Simulation summary

Crystal & Space group & Case & Method & Remark & Substitution energy [eV] \\
\hline
In$_2$Ru & #123 & Cd-for-In substitution ($\mathrm{Cd_{In}}$), 1 out of 16 & vdW-DF3-opt2 & doubtful: it includes the strain energy of another functional's geometry & 0.21 \\
Sc$_3$AsTe & #11 & Bi-for-Sc substitution ($\mathrm{Bi_{Sc}}$) (12-fold site), 1 out of 18 & r2SCAN+SOC & doubtful: it includes the strain energy of another functional's geometry & 0.75 \\